First-principles data

Compound & Space group & System & Method & Remark & Result \\
\hline
O at the asymmetric 52.2° grain boundary (3 -4 0)/(2 -11 10) (Σ75) in CsCl-type NiAl & - & lowest arrangement found, 3.25 solute atoms per nm² & PBEsol + Landauer transport & the same calculation in r2SCAN missed its lab check on pure metals' clean boundaries; a lower structure may exist; may depend on the cell's size; may not be converged & specific resistance 0.966 fΩ m²; mean electron reflection probability (incident from the (3 -4 0) grain) 49.8 %; mean electron reflection probability (incident from the (2 -11 10) grain) 50.2 %; Landauer conductance per area 0.5173 ×10¹⁵ S/m² \\
amorphous InGaZnO4 of low density (5.53 g/cm³) & - & In atom (bonded to 5 O; 3.28 Å from the defect) at an O vacancy holding one H (charge -1; as H on metal; the missing O was bonded to 2 In and 1 Zn; nearest metals Zn at 1.7 Å, In at 1.7 Å, In at 2.3 Å, Zn at 3.2 Å and In at 3.3 Å) & r2SCAN & such values missed their lab check, which had only other elements; a learned potential made the glass; metals trap two of the electrons, and in HSE06 such forms are almost never as stable as charge +1 & quadrupole coupling C_Q of ¹¹⁵In -402 MHz; field-gradient asymmetry η 0.84 \\
Si(100)-2×1 slab with one OH on every dimer atom on one side of the row and one H on every dimer atom on the other & - & reaction O-H* + AlCl3 → O-AlCl2* + HCl (first ligand exchange), slab area 1.18 nm² per cell & HSE06-D3(BJ)//r2SCAN+rVV10 with a CCSD(T) cluster correction & r2SCAN+rVV10 missed its lab check on barriers & activation barrier (from the adsorbed state) 1.07 eV; transition-state energy (relative to the separated reactants) -0.99 eV; reverse barrier (from the adsorbed products) 0.69 eV \\
fluorinated β-Ga$_2$O$_3$(010), θ(F) = 11.6 nm⁻² & - & ligand transfer F* + CCl4 → Cl* + CFCl3, which hands Cl to a top Ga atom (originally bonded to 3 F and 2 O), 1.37 nm^2 surface supercell & r2SCAN+rVV10 & the ligand ends on another atom; the surface is metastable, as it has a lower form & Cl-Ga distance in the product between the atoms that were meant to bond 3.56 Å \\
P at the Σ3 (112)[1-10] symmetric tilt grain boundary (coherent twin) in bcc Mo & - & substituting for Mo, 1.37 solute atoms per nm² & PBEsol + Landauer transport & the same calculation in r2SCAN missed its lab check on pure metals' clean boundaries; may not be converged & specific resistance added to the clean boundary's 0.082 fΩ m²; specific resistance 0.730 fΩ m²; mean electron reflection probability 47.5 %; Landauer conductance per area 0.6510 ×10¹⁵ S/m² \\
amorphous HfO$_2$ surface bearing 6.7 OH groups per nm² & - & reaction O-H* + HfCl4 → O-HfCl3* + HCl at a full inhibitor layer of CF3COOH (bound by CF3COOH + OH* → C2O2F3* + H2O; 4.2 per nm²), less one molecule per cell,, simulation cell cross-section 1.19 nm² & ωB97M-V//r2SCAN+rVV10 & not checked against measurements; one patch of a glass that a learned potential made & reaction energy (from the separated reactants to the separated products) 0.27 eV \\
tetracation [Ti(H$_2$O)$_7$]⁴⁺ in an aqueous medium & - & capped trigonal prismatic, singlet & B3LYP-D4/C-PCM with no outer waters & - & O-H bond length of the most positive H 0.976 Å; zero-point energy 471.2 kJ/mol; coordination number of Ti 7 \\
scandium-doped GaN, hexagonal BN-like polymorph with planarity enforced, 16.7% cation-site doping & - & epitaxially strained to the (0001) plane of the wurtzite phase at 0% biaxial strain, single Ga$_{40}$Sc$_8$N$_{48}$ SQS & r2SCAN & not checked against measurements & energy relative to the wurtzite film 445.9 meV per formula unit \\
AlH$_2$(CH$_3$O) on Al-terminated Al$_3$Ta(110) & - & - & RPBE//rev-vdW-DF2 & the same calculation in rev-vdW-DF2 missed its lab check on binding energies & harmonic free energy of adsorption at 10 Pa (200 °C) -0.48 eV; harmonic free energy of adsorption at 10 Pa (300 °C) -0.21 eV; harmonic free energy of adsorption at 10 Pa (400 °C) 0.06 eV \\
gaseous SbO2⁺ & - & triplet, cation of: antimony dioxide & ωB97X-D3(BJ) & a ground state's spin is unsure & Hirshfeld charge on the Sb atom 1.11 e; Hirshfeld charge on each O atom -0.06 e; Hirshfeld spin population on the Sb atom 0.03; Hirshfeld spin population on each O atom 0.98 \\
interstitial Al in amorphous SnO$_2$ & - & q = +3, mean over supercells & r2SCAN & a learned potential made the glass & Bader charge of Al (at the start of migration) 2.59 e; net spin moment (at the start of migration) 0 μB; distance from Al to its nearest atom (at the start of migration) 1.80 Å; strain energy of the glass (at the start of migration) 4.29 eV \\
free pair of neutral calcium atoms & - & lowest-energy state found, separate α and β spatial orbitals & scalar-relativistic r2SCAN & spin-contaminated, so the true ground state's may differ & net number of unpaired spins (0.5 Å apart) 0.00; net number of unpaired spins (2.8 Å apart) 0.00; net number of unpaired spins (3 Å apart) 0.00; net number of unpaired spins (3.25 Å apart) 0.00 \\
Ti(HCl)(NH$_2$)Cl$_3$* formation from Ti(NH$_3$)Cl$_4$* on N/Ti-terminated TiN(100) & - & - & optB88-vdW//rev-vdW-DF2 & the same calculation in rev-vdW-DF2 missed its lab check & activation barrier from the adsorbed reactant 1.54 eV \\
Si(001)-(2×1):H & - & reaction Si3H8(g) + H* → SiH3* + Si2H6(g) (exchange with a surface group; the molecule's Si atom gives one of its own H atoms to the leaving group, and takes the surface's) at a surface Ge atom next to Si, periodic surface cell, 2.36 nm² & r2SCAN+rVV10 & not checked against measurements & adsorption energy before reaction (negative if bound) -0.41 eV; reaction energy (from the separated reactants to the separated products) -0.35 eV; reaction energy (from the separated reactants to the adsorbed products, before desorption) -0.66 eV; desorption energy of the gaseous product 0.31 eV \\
beta-Si$_3$N$_4$ & - & N self-interstitial ($\mathrm{N_{i}}$), spin magnetic moments of 0 and 1 μB in charge states +1 and 0, respectively & r2SCAN & such values missed their lab check & relaxation energy (charge +1, from the geometry of charge 0) 0.86 eV; Huang Rhys factor (charge +1, from the geometry of charge 0) 18; effective phonon energy (charge +1, along the +1/0 configuration coordinate) 40 meV; relaxation energy (charge 0, from the geometry of charge +1) 1.02 eV; Huang Rhys factor (charge 0, from the geometry of charge +1) 17; effective phonon energy (charge 0, along the +1/0 configuration coordinate) 53 meV \\
silanol-terminated SiO$_2$ (α-cristobalite, (101) face) with 4.9 single ≡Si–OH sites per nm² & - & F atom (bonded to Si of the surface) of reacted GeF4 (split into F3GeHO (with OH from the slab, with no bond to the surface) and F (on Si)), surface concentration Γ = 0.61 nm⁻² & HSE06 ΔSCF on r2SCAN+rVV10 geometries & its lab check passed, but had no case like this; other products may be lower & core-level F 1s binding energy (from the vacuum level of the adsorbate-free surface, calibrated to one measured line) 692.52 eV \\
gaseous Re(O)H⁺ & - & doublet, cation of: hydridooxorhenium & B2GP-PLYP-D3(BJ)//ωB97X-D3(BJ) & a ground state's spin is unsure & electronic energy of the quartet relative to the doublet 0.42 eV \\
gas-phase silylation TS for TiF$_4$ + Si$_2$Cl$_6$ → Ti(SiCl$_3$)F$_3$ + SiCl$_3$F & - & on the singlet potential energy surface & ωB97X-D3(BJ) & - & magnitude of the imaginary frequency 86 cm-1; Ti-Cl distance (additional bond between the two reactants) 2.33 Å; Ti-Cl Mayer bond order (additional bond between the two reactants) 0.72; total Hirshfeld charge on the first reactant's atoms -0.14 e \\
loss of one CH$_3$N(CH$_2$)CH$_2$CH$_2$N(CH$_3$)CH$_3$ ligand from Co(CH$_3$N(CH$_2$)CH$_2$CH$_2$N(CH$_3$)CH$_3$)Cl$_2$* to form CoCl$_2$* and CH$_3$N(CH$_2$)CH$_2$CH$_2$N(CH$_3$)CH$_3$* on silicon-terminated CoSi$_2$(111) & - & - & optB88-vdW//rev-vdW-DF2 & the same calculation in rev-vdW-DF2 missed its lab check; the saddle has no imaginary mode on a rigid slab; the saddle is mainly another motion than the bond's breaking & activation barrier from the adsorbed reactant 0.23 eV \\
β-Ga2O3 (C2/m) with H on 2.78% of the O sites (1.6×10²¹ cm⁻³) & - & periodic array of neutral dopants, site beside 3 Ga (1 of them tetrahedral), at the undoped r2SCAN lattice, site symmetry m, no spin-orbit coupling & LAK on r2SCAN geometries & not checked against measurements; another form is close in energy, and other methods may prefer it & band velocity relative to the undoped band's (corrected for the array's band folding, at the Fermi surface) 0.77; spectral weight kept by the unfolded band (at the Fermi surface) 74 %; share of the band on H (at the Fermi surface) 0.7 %; share of the band on the replaced atom before doping (at the Fermi surface) 1.4 % \\
orthorhombic antipolar Hf$_{0.5}$Zr$_{0.5}$O$_2$ (space group No. 61, Pbca) containing scandium on 6.25% of its cation sites and charge-balancing oxygen vacancies on 1.56% of its O sites & - & -3% biaxial strain relative to the polar phase's (001) plane, lowest-energy orientation for this phase, one Hf$_{15}$Zr$_{15}$Sc$_2$O$_{63}$ SQS cell & r2SCAN+rVV10 & - & volume per cation site 32.82 Å³; mean in-plane stress (positive if tensile) -4.3 GPa \\
an extra Mo atom in organosilicate glass (SiCOH) with two methyl groups to three Si & - & charge 0, mean over cells & r2SCAN & not checked against measurements; the glass is a bond-switching model; a saddle is unconfirmed; an electronic state is unsure & barrier to migrate 10 Å from its lowest site 2.27 eV \\
Ru(0001)-(1×1)-H with H in all fcc hollows & - & Al atom (bonded to 3 Cl, and to Ru of the surface) of intact adsorbed AlCl3, surface concentration Γ = 0.99 nm⁻² & r2SCAN ΔSCF on r2SCAN+rVV10 geometries & its lab check passed, but had no case like this; its calibration, in a metal, may not carry over & core-level Al 2p3/2 binding energy (from the Fermi level, calibrated to one measured line) 73.67 eV \\
B-substituted polar orthorhombic ZrO$_2$ with B on 6.25% of cation sites and 1.56% of the O sites vacant to compensate it & - & cell and ions relaxed to zero stress, single Zr$_{30}$B$_2$O$_{63}$ SQS cell, single-domain state, 1 along the long axis, 3 along P measured from the fluorite phase & PBEsol & not checked against measurements & piezoelectric constant d33 -0.1 pm/V; piezoelectric constant d31 -1.4 pm/V; piezoelectric constant d32 -3.2 pm/V; piezoelectric constant d15 -2.1 pm/V; piezoelectric constant d24 10.2 pm/V; piezoelectric constant d33,f of a clamped film (along c) -1.82 pm/V \\
monoclinic I3 Pt1 & C2/c & - & r2SCAN+rVV10//rev-vdW-DF2 & not checked against measurements & harmonic enthalpy of formation at 298 K (from solid Pt and I2 gas at 1 bar) -0.471 eV/atom \\
dissociative electron ionisation of isolated TiH$_2$Cl$_2$ to TiH$_2$Cl⁺ + Cl + 2e⁻ (cation rearranged) & - & - & ωB97M-V//ωB97X-D3(BJ) & not checked against measurements; unsure, as CCSD(T) disagrees & thermochemical threshold energy at 0 K 11.62 eV \\
a-InGaZnO (In:Ga:Zn = 4:2:3) & - & O atom (bonded to 1 In, 1 Ga and 2 Zn; 2.94 Å from the defect) at an O vacancy holding one H (charge +1; as H on metal; the missing O was bonded to 1 In, 1 Ga and 1 Zn; nearest metals Ga at 1.8 Å, In at 2.1 Å, Zn at 2.4 Å, In at 3.2 Å and Zn at 3.3 Å) & r2SCAN & such values missed their lab check; a learned potential made the glass; the sign means little, as η is near 1 & quadrupole coupling C_Q of ¹⁷O 2.56 MHz; field-gradient asymmetry η 0.91 \\
Σ5 (001) twist grain boundary in L12 Al3Sc & - & - & LAK + Landauer transport & the same calculation in r2SCAN missed its lab check on pure metals' clean boundaries & specific resistance 1.83 fΩ m²; mean electron reflection probability 51.4 %; Landauer conductance per area 0.2814 ×10¹⁵ S/m² \\
reaction Ir(EtCp)(cod)* → Ir(cyclo[C(CHCH3)CHCHCHCH])(cod)* + H* on Al/Ir-terminated IrAl(110) & - & cod: 1,5-cyclooctadiene & optB88-vdW//rev-vdW-DF2 & the same calculation in rev-vdW-DF2 missed its lab check & activation barrier from the adsorbed reactant 0.92 eV; energy of the transition state relative to the gas-phase reactant -0.22 eV \\
parallel-stacked bilayer WSe$_2$ along the AbA BcB → AbA CaC sliding path & - & layers pressed together at 8 GPa, registry given from bottom to top, anions as capital letters & LDA & the same calculation in r2SCAN+rVV10 missed its lab check & width of a shear domain wall (Frenkel-Kontorova model) 1.96 nm \\
a-InGaZnO (In:Ga:Zn = 2:2:1) & - & In atom (bonded to 5 O; to 6 O without the defect; 2.85 Å from the defect) at interstitial H (charge -1; as a hydroxyl; nearest metals In at 2.5 Å, Zn at 2.5 Å, In at 2.9 Å, Zn at 3.0 Å and In at 3.2 Å) & r2SCAN & such values missed their lab check, which had only other elements; a learned potential made the glass; metals trap two of the electrons, and in HSE06 such forms are almost never as stable as charge +1; includes a lasting rearrangement of the glass & quadrupole coupling C_Q of ¹¹⁵In -139 MHz; field-gradient asymmetry η 0.85 \\
a-InGaZnO (In:Ga:Zn = 3:1:1) & - & Zn atom (neighbours O at 1.93, 1.94, 1.99 and 2.06 Å; nearest metal In at 2.96 Å; 2.71 Å from the defect) at interstitial H (charge +1; as a hydroxyl; nearest metals Ga at 2.4 Å, Zn at 2.7 Å, Zn at 2.8 Å, Zn at 2.9 Å and Ga at 3.0 Å) & r2SCAN ΔSCF & not checked against measurements; a learned potential made the glass; without the cell's charged background, about 0.2 eV higher per unit of positive charge & core-level Zn 2p binding-energy shift (relative to its element's mean in the defect-free film) 0.27 eV \\